Simulation summary

Task: estimate the SevenNet-0 (machine-learned potential) result for Ti₄RhAu₃ [I4/mmm, tetragonal].
Answer: elastic constant C11 125.5 GPa, elastic constant C12 154.7 GPa, elastic constant C13 150.8 GPa, elastic constant C33 220.2 GPa and elastic constant C44 45.16 GPa

Task: estimate the EAM (force field) result for PtPdAl2 [Fm-3m].
Answer: elastic constant C11 39.76 GPa, elastic constant C12 105.3 GPa and elastic constant C44 38.11 GPa

Task: estimate the GGA-PBEsol result for Cs₂SF₄Cl₂ [I4/m, tetragonal] (remark: doubtful: the cell is unstable against strain in DFT).
Answer: elastic constant C11 8.65 GPa, elastic constant C12 -8.08 GPa, elastic constant C13 -10.95 GPa, elastic constant C33 -6.20 GPa and elastic constant C44 2.92 GPa

Q: What does MACE-MPA-0 (machine-learned potential) give for Ti2Ir3Ga [P4/mmm] (remark: doubtful: the cell is unstable against strain in DFT)?
A: The elastic constant C11 is 167.5 GPa, the elastic constant C12 is 263.4 GPa, the elastic constant C13 is 185.8 GPa, the elastic constant C33 is 382.7 GPa and the elastic constant C44 is 79.50 GPa.